First-principles data

Crystal & Space group & Case & Functional & E$_{vac}$ − E$_{F}$ [eV] \\
\hline
Al$_{2}$Ca$_{3}$Ga$_{4}$ & #12 & (010) surface, 8.8 Å film & r2SCAN+SOC & 3.9 \\